DFT results

Crystal; System; Functional; Remark; Result
amorphous HfO2 with 6.7×10¹⁴ OH/cm²; "reaction O-H* + Hf(NO3)4 → O-Hf(NO3)3* + HNO3 at a full inhibitor layer of (dimethylamino)trimethylsilane (bound by SiMe3(NMe2) + H* → SiC3H9* + C2H7N; 2.5 per nm²), 1.19 nm² supercell, gas pressure 10 Pa"; transition-state theory on r2SCAN+rVV10; "not checked against measurements; from a constrained structure, not a true saddle; one patch of a glass that a learned potential made; with estimated vibrations"; "Arrhenius activation energy of the reaction from the adsorbed state (250 °C) 0.89 eV; log10 of the prefactor of the reaction from the adsorbed state in s⁻¹ (250 °C) 10.1; log10 of the rate constant of the reaction from the adsorbed state in s⁻¹ (250 °C) 1.5; log10 of the reaction probability per collision (250 °C) -10.7"
methylated amorphous SiO2 with 2.8 × 10¹⁴ Si-CH3/cm² and 1.4 × 10¹⁴ OH/cm² (SiOCH model); "reaction CoCp(CO)2 → Co(C5H5)(CO)* + CO (CoCp(CO)2 = dicarbonyl(cyclopentadienyl)cobalt) at a full inhibitor layer of acetic acid (bound by AcOH + OH* → C2H3O2* + H2O; 0.7 per nm²), 1.45 nm² supercell, gas pressure 10 Pa"; transition-state theory on optB88-vdW//r2SCAN+rVV10; "not checked against measurements; one patch of a glass that a learned potential made; the slab may have a lower form; with estimated vibrations"; "Arrhenius activation energy of the reaction from the adsorbed state (250 °C) 2.14 eV; log10 of the rate constant of the reaction from the adsorbed state in s⁻¹ (250 °C) -8.1; log10 of the reverse rate constant in s⁻¹ (250 °C) 11.0; log10 of the rate constant of desorption of the gaseous product in s⁻¹ (250 °C) 12.2; log10 of the reaction probability per collision (250 °C) -17.4"
bare (100) face of TiN; "reaction Ru(EtCp)(NC4H4) → C11H12NRu* + H* (by C-H scission, on the surface's metal atoms; Ru(EtCp)(NC4H4) = (ethylcyclopentadienyl)(pyrrolyl)ruthenium) at a full inhibitor layer of bis(dimethylamino)dimethylsilane (bound by SiMe2(NMe2)2 → SiC4H12N* + C2H6N*; 1.1 per nm²), less one molecule per cell,, 1.78 nm² supercell, gas pressure 10 Pa"; transition-state theory on optB88-vdW//r2SCAN+rVV10; "not checked against measurements; with estimated vibrations"; "Arrhenius activation energy of the reaction from the adsorbed state (250 °C) 1.84 eV; log10 of the rate constant of the reaction from the adsorbed state in s⁻¹ (250 °C) -4.7; log10 of the reaction probability per collision (250 °C) 0.0"
amorphous MoO3 with 4.1 OH per nm² (a model of molybdenum's native oxide); "reaction Ru(EtCp)2 → C14H17Ru* + H* (by C-H scission; Ru(EtCp)2 = bis(ethylcyclopentadienyl)ruthenium) at a full inhibitor layer of ethanol (bound by EtOH + OH* → C2H5O* + H2O; 3.4 per nm²), less one molecule per cell,, 1.46 nm² cell, gas at 10 Pa"; transition-state theory on HSE06-D3(BJ)//r2SCAN+rVV10; "not checked against measurements; from a constrained structure, not a true saddle; its electronic state is in doubt; one patch of a glass that a learned potential made; the adsorbed precursor is ionized, so this holds only at about one per cell; with estimated vibrations"; "Arrhenius activation energy of the reaction from the adsorbed state (250 °C) 1.40 eV; log10 of the rate constant of the reaction from the adsorbed state in s⁻¹ (250 °C) 0.1; log10 of the forward rate per site in s⁻¹, ignoring the reverse reaction (250 °C) -2.8"
clean (110) surface of tungsten; "reaction ZrCl4 → ZrCl3* + Cl* at a full inhibitor layer of butanethiol (bound by BuSH → C4H9S* + ½ H2; 6.1 per nm²), 1.48 nm² supercell, gas pressure 10 Pa"; transition-state theory on rev-vdW-DF2//r2SCAN+rVV10; "not checked against measurements; from a constrained structure, not a true saddle; the top may be a constrained point on the way into the layer; with estimated vibrations"; "Arrhenius activation energy of the reaction from the adsorbed state (250 °C) 4.07 eV; log10 of the rate constant of the reaction from the adsorbed state in s⁻¹ (250 °C) -27.1; log10 of the reaction probability per collision (250 °C) -41.1"
bare Cu(111); "reaction [C3H4F3S]* + HfCl4 → Cl* + [C3H4F3S]HfCl3 at a full inhibitor layer of CF3C2H4SH (bound by CF3C2H4SH → C3H4SF3* + ½ H2; 6.1 per nm²), less one molecule per cell,, 1.48 nm² cell, gas at 10 Pa"; transition-state theory on rev-vdW-DF2//r2SCAN+rVV10; "not checked against measurements; from a constrained structure, not a true saddle; the reference layer relaxed to a lower form; with estimated vibrations"; "Arrhenius activation energy of the reaction from the adsorbed state (250 °C) 2.31 eV; log10 of the rate constant of the reaction from the adsorbed state in s⁻¹ (250 °C) -9.5; log10 of the reaction probability per collision (250 °C) -23.7"
clean (0001) surface of ruthenium; "reaction HfCl4 → HfCl3* + Cl* at a full inhibitor layer of 1,3-diisopropylimidazol-2-ylidene (bound by IiPr → C9H15N2* + ½ H2; 1.9 per nm²), less one molecule per cell,, 1.57 nm² supercell, gas pressure 10 Pa"; transition-state theory on rev-vdW-DF2//r2SCAN+rVV10; "not checked against measurements; with estimated vibrations"; "Arrhenius activation energy of the reaction from the adsorbed state (250 °C) 0.13 eV; log10 of the rate constant of the reaction from the adsorbed state in s⁻¹ (250 °C) 11.8; log10 of the reverse rate constant in s⁻¹ (250 °C) 11.8; log10 of the forward rate per site in s⁻¹, ignoring the reverse reaction (250 °C) 4.1"
β-Si3N4(0001) with 6.0 Si-H/nm² and 6.0 NH/nm²; reaction Si-H* + Ru(EtCp)2 → Si-Ru(EtCp)* + EtCpH (Ru(EtCp)2 = bis(ethylcyclopentadienyl)ruthenium), 1.50 nm² supercell, gas pressure 10 Pa; transition-state theory on ωB97M-V//r2SCAN+rVV10; r2SCAN+rVV10 missed its lab check on sticking probabilities; "Arrhenius activation energy of the reaction from the adsorbed state (250 °C) 3.13 eV; log10 of the rate constant of the reaction from the adsorbed state in s⁻¹ (250 °C) -17.6; log10 of the reverse rate constant in s⁻¹ (250 °C) 6.1; log10 of the reaction probability per collision (250 °C) -27.4"